Calculated properties

Formula & Space group & System & Functional & Result \\
\hline
GeSi$_2$O$_6$ & #21 & -1.5% uniaxial strain along [001] & DFT-LDA & d$_{max}$ from O to its first coordination shell 1.719 angstrom; mean transverse normal strain 0.665 % \\
Al4HfTiO10 & Amm2 & +1.2% biaxial strain in the (001) plane & r2SCAN meta-GGA & d$_{max}$ from O to its first coordination shell 2.248 angstrom \\
ordered W$_{0.5}$Mo$_{0.5}$O$_3$ & #11 & +1.5% uniaxial strain along [001] & DFT (PBE) & d$_{max}$ from O to its first coordination shell 1.915 angstrom; mean transverse normal strain -0.317 % \\
RuNbO$_4$ & #65 & +0.8% biaxial strain in the (100) plane & DFT (PBE) & d$_{max}$ from O to its first coordination shell 2.069 angstrom; out-of-plane strain ε$_⊥$ for the (100) orientation -0.444 % \\